First-principles data

crystal & symmetry & system & theory & result \\
\hline
TiSnS2Se2 & P3m1 & gallium dopant on a tin site (Ga_Sn), 1-in-4 replacement & PBE+D3(BJ) & DOS within ~0.4 eV of E_F 0.267 states/eV per atom \\
Zn3SSeTe & P3m1 & - & GGA-PBEsol & lattice parameter along the a axis 4.021 Å; unit-cell edge length c 9.853 Å; ρ_calc 5.231 g/cc; mean NN distance 2.408 Å; min. internuclear distance 2.324 Å \\
ZrMoN2 & P-6m2 & - & LAK & DOS within ~0.4 eV of E_F 0.380 states/eV per atom \\
IrRu2Fe6Ni3 & Cmmm & - & GGA-PBEsol & average distance d_avg from Ir to the 10 nearest atoms 2.557 Å \\